First-principles data

compound & space group & system & method & remark & result & measured \\
\hline
C$_4$H$_4$I$_2$ZnN$_2$ & C2/c & - & r²SCAN+D3(BJ) & - & lowest optical phonon at the zone centre (negative if imaginary) 29.11 cm⁻¹; mean electronic relative permittivity 3.976; long-wavelength refractive index (mean over directions) 1.994 & - \\
cubic SrTiO3 & Pm-3m & - & DFT-HSE06 & - & onset of strong absorption (10 per μm) 4.154 eV; refractive index at 589 nm 2.224; extinction coefficient at 589 nm 0.000; refractive index at 193 nm 2.168 & refractive index 2.38 (cubic, at 656.3 nm) \\
CdSnZn2Te4 & C2 & - & DFT-PBEsol & - & lattice constant a 9.200 Å; lattice constant b 12.51 Å; lattice constant c 6.513 Å; density 5.458 g/cm³; mean distance to the nearest neighbour 2.713 Å & - \\
Cu$_3$MoTe$_4$ & P$\bar{4}$3m & - & mBEEF & doubtful: a missing or small moment may come from starting with too little spin, or none & density of states within about 0.2 eV of the Fermi level 0.754 states/eV per atom & - \\
C6HBr2N3O6 & C2 & - & r²SCAN+D3(BJ) & - & lowest optical phonon at the zone centre (negative if imaginary) 46.46 cm⁻¹ & - \\
SnBa$_2$Te$_3$ & C2/c & - & r²SCAN-L & doubtful & mean electron mass 0.32 m_e & - \\
AuAlGeSe4 & I-4 & on the lattice of AuAlSiSe4 & TASK & doubtful & hole mass (harmonic mean over directions) 1.375 m_e & - \\
Sn$_2$SSe$_3$ & Pmm2 & - & DFT (LDA) & doubtful: it includes the strain energy of another functional's geometry & energy of formation -0.2 eV/atom & - \\